{"formula": "HfCu2Al", "sg": "P63/mmc", "case": "(10-10) surface, 3.6 Å film", "xc": "rev-vdW-DF2", "average DOS within approximately ±0.2 eV of the Fermi level [states/eV per atom]": 0.844}
{"formula": "cubic LaAg₄Sn", "sg": "F4̄3m", "xc": "HSE06", "average DOS within approximately ±0.4 eV of the Fermi level [states/eV per atom]": 0.444}
{"formula": "orthorhombic NbVMo₂Pt₈", "sg": "Fmmm", "xc": "PBEsol", "calculated band gap [eV]": 0.00}
{"formula": "tetragonal BeZnTe₂", "sg": "P4̄m2", "case": "neutral point defect Be(Te), periodic cell with 32 atoms", "xc": "revPBE0", "calculated largest energy gap near the Fermi level [eV]": 1.523, "calculated HOMO-LUMO gap [eV]": 1.523, "total magnetization of the cell [μB]": 2, "largest single-site spin moment (m_max) [μB]": 0.440}